Computed values

Task: estimate the SevenNet-0 (machine-learned potential) result for tetragonal AlPdYSi₂ (space group I-4m2, no. 119).
Answer: volume 17.5 Å³ per atom